Computed values

## 2H-aluminium nitride, sulfur at the nitrogen position (SN), charge 0, spin 1/2, about Cs symmetry, nucleus: Al with 4 N at 1.86 to 1.90 Å, 4.99 Å from the atom with the most spin, mean of 2 alike
DD-PBE0 on HSE06 geometries results
remark: the sign means little, as η is near 1
²⁷Al C_Q: 2.47 MHz